Computed values

Q: What does RPBE give for a Si dangling bond (Si₂O back-bonds) near the interface of SiO$_{2}$ with Si$_{0.75}$Ge$_{0.25}$(001) strained to the Si lattice (0.7 Å into the Si0.75Ge0.25 from interface 2, total charge 0, reaction: Si-H + HF → Si-F + H2) (remark: one path at one site in one model; an end point may not be fully relaxed; not checked against measurements)?
A: The initial-state energy relative to the isolated neutral passivated site and gas-phase HF is 0.57 eV, the relative energy of the transition structure (zero: neutral passivated defect alone + gaseous HF) is 1.77 eV and the reaction energy from isolated reactants to isolated products is -0.80 eV.

Task: estimate the RPBE result for a threefold-coordinated Si atom with one dangling bond and three Si neighbours, near the interface between Si$_{2}$N$_{2}$O and Si(001) (1.0 Å into the Si from interface 2, total charge 0, reaction: Si-H + HF → Si-F + H2) (remark: one path at one site in one model; the bonds that change differ from those named; not checked against measurements).
Answer: initial-state energy relative to the isolated neutral passivated site and gas-phase HF 1.08 eV, relative energy of the transition structure (zero: neutral passivated defect alone + gaseous HF) 2.52 eV, E$_{FS}$ relative to isolated neutral passivated site + HF(g) 0.56 eV and reaction energy from isolated reactants to isolated products -0.54 eV